compound; system; method; remark; result
the gas-phase abstraction Ru(C6H6)(chd) + OH → Ru(cyclo[CH2CHCHCHCHCH])(C6H6) + H2O; chd: 1,3-cyclohexadiene; ωB97X-D3(BJ); -; "C–H bond distance (reacting bond, first reactant) 1.10 Å; MBO(C–H) for the reacting bond in the first reactant 0.94; Hirshfeld charge of Ru in the first reactant 0.32 e; q(C) at the reaction center of reactant 1 (Hirshfeld) -0.08 e"
wurtzite-structure GaN containing 4.17 at.% zinc and 2.08 at.% niobium relative to total cations; stress-free, one quasi-random Ga45Zn2NbN48 cell; r²SCAN+rVV10; -; "average Z*_Born(Ga) for directions perpendicular to c 2.66 e; mean Born dynamical charge of Ga along [0001] or [001] (c axis) 2.79 e; average Z*_Born(Zn) for directions perpendicular to c 1.89 e; mean Born dynamical charge of Zn along [0001] or [001] (c axis) 2.02 e; average Z*_Born(Nb) for directions perpendicular to c 3.86 e; mean Born dynamical charge of Nb along [0001] or [001] (c axis) 4.53 e"
a-InGaZnO₄ (cooling rate 3 K/ps); "O atom (bonded to 1 In, 1 Ga and 1 Zn; 3.14 Å from the defect) at an O vacancy (charge 0; the missing O was bonded to 3 In; nearest metals In at 1.9 Å, In at 2.0 Å, In at 2.1 Å, Zn at 2.9 Å and Ga at 3.4 Å)"; HSE06 on r²SCAN geometries; "such values missed their lab check; a learned potential made the glass"; C_Q (e²qQ/h) of ¹⁷O 4.16 MHz
hydroxylated (1̄11) surface of monoclinic ZrO₂ with 4.5 bridging OH groups per nm²; "surface O atom (bonded to 2 H and Zr; donating an H bond to Cl; 0.9 Å above the adsorbate-free surface's top heavy atom) beside reacted HCl (split into Cl (on Zr) and H (on O)), coverage 0.75 per nm²"; PBEsol ΔSCF on r²SCAN+rVV10 geometries; "its lab check passed, but had no case like this; other products may be lower"; "O 1s XPS peak position on a binding-energy scale zeroed at the adsorbate-free surface's vacuum level and calibrated with one measured line 538.31 eV; O 1s binding energy shift relative to the substrate peak 3.48 eV"
the gas-phase reaction InH2 → InH + H; -; ωB97M-V//PBE0-D3(BJ); not checked against measurements; "bond dissociation energy at 298 K (as an enthalpy) 147.4 kJ/mol; reaction Gibbs free energy at 298 K and 1 bar 121 kJ/mol; reaction Gibbs free energy at 500 K and 1 bar 103 kJ/mol; reaction Gibbs free energy at 700 K and 1 bar 84 kJ/mol"
amorphous In-Ga-Zn-O (In:Ga:Zn = 5:1:6); "In atom (neighbours O at 2.10, 2.13, 2.17, 2.20 and 2.22 Å; nearest metal Zn at 2.99 Å; 2.16 Å from the defect) at an O vacancy holding one H (charge 0; as H on metal; the missing O was bonded to 1 In and 3 Zn; nearest metals Zn at 1.9 Å, Zn at 2.0 Å, In at 2.2 Å, Zn at 2.2 Å and Zn at 3.1 Å)"; HSE06 on r²SCAN geometries; "not checked against measurements; a learned potential made the glass; it may ionize in a larger cell; this method's Ga and In couplings were 30 to 70% too small in two measured radicals; the isotropic part lacks core polarization; this form is never the stable one in HSE06"; "isotropic hyperfine constant A_iso of ¹¹⁵In 163 MHz; ¹¹⁵In hyperfine coupling tensor principal component (smallest in magnitude) 156 MHz; middle eigenvalue of the In-115 hyperfine matrix (ordered by magnitude) 157 MHz; ¹¹⁵In hyperfine coupling tensor principal component (largest in magnitude) 177 MHz"
single adatom of Mo on Cu(111) with one quarter of its top-layer sites taken by Ag; -; transition-state theory on r²SCAN+rVV10; "not checked against measurements; the added element's arrangement is assumed"; "hopping rate per path in the easiest direction at 25 °C 3.2e+06 s⁻¹; hopping rate per path in the easiest direction at 100 °C 4.7e+07 s⁻¹; hopping rate per path in the easiest direction at 250 °C 1e+09 s⁻¹; hopping rate per path in the easiest direction at 400 °C 5.6e+09 s⁻¹"
Gd,Ta-codoped polar orthorhombic HfO₂ (Pca2₁) with 12.5% Gd and 12.5% Ta on the cation sites; stress-free, one quasi-random Hf24Gd4Ta4O64 cell, uniform polarization reversal with oxygen crossing the cation planes, through Pbcm; HSE06 on r²SCAN+rVV10 geometries; 4f levels left out; computed band gap E_g (at the transition state) 5.06 eV